Task: estimate the SG4 result for tetragonal SrLaN (P4/nmm).
Answer: single-crystal elastic constant C11 38.21 GPa, single-crystal elastic constant C12 77.78 GPa, single-crystal elastic constant C13 10.20 GPa, single-crystal elastic constant C33 20.11 GPa and single-crystal elastic constant C44 13.68 GPa

Q: What does PET-OMat-S (machine-learned potential) give for trigonal Pt₃Zn₂Sn (P3̄m1)?
A: The single-crystal elastic constant C11 is 215.3 GPa, the single-crystal elastic constant C12 is 131.2 GPa, the single-crystal elastic constant C13 is 125.5 GPa, the single-crystal elastic constant C33 is 124.4 GPa and the single-crystal elastic constant C44 is 20.27 GPa.

Q: What does PET-OMAD-S (machine-learned potential) give for tetragonal BePb₄S₃Se₂ (I4/mmm) (remark: doubtful: the cell is unstable against strain in DFT)?
A: The single-crystal elastic constant C11 is 59.84 GPa, the single-crystal elastic constant C12 is 34.70 GPa, the single-crystal elastic constant C13 is 6.21 GPa, the single-crystal elastic constant C33 is 61.72 GPa and the single-crystal elastic constant C44 is -3.87 GPa.

Task: estimate the PET-OMat-S (machine-learned potential) result for cubic FeRhPdGa (F4̄3m) (remark: doubtful: the cell is unstable against strain in DFT).
Answer: single-crystal elastic constant C11 139.8 GPa, single-crystal elastic constant C12 181.2 GPa and single-crystal elastic constant C44 80.46 GPa

Task: estimate the PET-MAD-S 1.6+D3(BJ) (machine-learned potential) result for hexagonal LiIBr₂ (P6₃/mmc).
Answer: single-crystal elastic constant C11 24.77 GPa, single-crystal elastic constant C12 8.09 GPa, single-crystal elastic constant C13 10.97 GPa, single-crystal elastic constant C33 103.5 GPa and single-crystal elastic constant C44 -3.24 GPa

Task: estimate the MACE-MPA-0 (machine-learned potential) result for tetragonal SbGaO₂Se (P4mm).
Answer: single-crystal elastic constant C11 126.9 GPa, single-crystal elastic constant C12 94.96 GPa, single-crystal elastic constant C13 45.11 GPa, single-crystal elastic constant C33 120.3 GPa and single-crystal elastic constant C44 -2.15 GPa

Q: What does PET-OMat-S (machine-learned potential) give for rhombohedral CaPt₄O₈ (R3̄m)?
A: The single-crystal elastic constant C11 is -11.47 GPa, the single-crystal elastic constant C12 is 287.2 GPa, the single-crystal elastic constant C13 is 48.86 GPa, the single-crystal elastic constant C33 is 66.38 GPa and the single-crystal elastic constant C44 is -71.39 GPa.

Task: estimate the SevenNet-l3i5 (machine-learned potential) result for rhombohedral Ba₂MgN₆Ge₆O₆ (R3̄).
Answer: single-crystal elastic constant C11 37.90 GPa, single-crystal elastic constant C12 24.77 GPa, single-crystal elastic constant C13 -0.45 GPa, single-crystal elastic constant C33 32.98 GPa and single-crystal elastic constant C44 7.54 GPa